DFT results

With SevenNet-l3i5 (machine-learned potential), we obtain for TiNiAl (Amm2) an E_form of -0.51 eV per atom.
With MACE-MPA-0 (machine-learned potential), we obtain for CSi3 (R3m) an E_form of 0.24 eV per atom.
With PBEsol+D3(BJ), we obtain for Cd7S4Se3 (R3m) an E_form of -0.59 eV per atom.
Calculations on CoTi2Al (R3m) with PET-OMat-S (machine-learned potential) yield an E_form of -0.11 eV per atom.
As measured, CoSi (P213) has a formation enthalpy of -100 kJ/mol (298 K). With DFT-PBEsol, we obtain for CoSi (P6_3/mmc) an E_form of 0.05 eV per atom.
With DFT-PBE, we obtain for a freestanding sheet of ordered ZrTe1.5Se0.5 an E_form of -1.00 eV per atom.
Calculations on L12 PdFe3 (moments aligned ferromagnetically) with DFT-PBE yield an E_form of 0.07 eV per atom.
With PBE+U, we obtain for CsCdVF6 (Imma) an E_form of -3.00 eV per atom.
With PET-MAD-S 1.6 (machine-learned potential), we obtain for Cd3STe2 (I4/mmm) an E_form of -0.49 eV per atom.
Calculations on RuV2WO10 (Pmn2_1) with DFT-r2SCAN yield an E_form of -1.95 eV per atom.
With PET-OMAD-S+D3(BJ) (machine-learned potential), we obtain for InSb3S6 (R3m) an E_form of -0.46 eV per atom.
Calculations on ordered W0.5Mo0.5O3 (Pm) with DFT (LDA) yield an E_form of -2.36 eV per atom.
Calculations on Pb2YInSe5 (Cmc2_1) with DFT (LDA) (remark: doubtful: it includes the strain energy of another functional's geometry) yield an E_form of -0.95 eV per atom.
Calculations on AgInV2O6 (P4/mmm) with rSCAN (remark: doubtful: it includes the strain energy of another functional's geometry) yield an E_form of -1.85 eV per atom.
Calculations on Mg6S5Se (P3m1) with DFT (LDA) yield an E_form of -1.39 eV per atom.
With DFT-PBEsol, we obtain for BaGa2SnO6 (R32) an E_form of -1.89 eV per atom.